First-principles data

compound & symmetry & system & method & remark & result \\
\hline
Ge1 N4 Pb2 Zr1 & Cm & under biaxial strain of -1% in the (100) plane & PBEsol & - & calculated bandgap energy 1.7 eV \\
Mo1 Nb1 & Cmmm & under biaxial strain of -1.5% in the (100) plane & PBE & - & lowest zone-center optical phonon frequency (negative if imaginary) 191.6 1/cm \\
Mg2 O3 Zn1 & I4/mmm & under biaxial strain of +0.8% in the (001) plane & optB88-vdW & - & V/N 10 Å³/atom \\
O5 Ta1 V1 & P2/m & +3% biaxial strain parallel to (001), zero out-of-plane strain & GLLB-SC & doubtful & electron effective mass 1.70 m_e \\
ordered Ta0.2Nb0.8N & Amm2 & under biaxial strain of +2.25% in the (001) plane & PBEsol & - & V/N 11 Å³/atom \\
La1 Pt1 Sb1 & F-43m & - & PET-OMat-S (machine-learned potential) & - & V/N 27 Å³/atom \\
Al7 As4 P3 & C2 & under biaxial strain of +2% in the (001) plane & GFN1-xTB (tight binding) & - & V/N 22 Å³/atom \\
H4 In1 Th2 & I4/mcm & - & vdW-DF-cx & - & density of states within about 0.4 eV of the Fermi energy 0.289 states/eV per atom \\